Computed values

crystal & case & method & remark & thermodynamic charge-state transition energy (0/-1) measured from the valence band top of 4H-SiC [eV] & thermodynamic charge-state transition energy (-1/-2) measured from the valence band top of 4H-SiC [eV] \\
\hline
O vacancy close to the interface between SiO2 and 4H-SiC(1-100) & distance to interface 2 = 4.6 Å, in a-SiO2, Si coordination number 2 & TASK & one site in one model; one charge is only metastable; the same calculation in HSE06 missed its lab check & 3.40 & 3.85 \\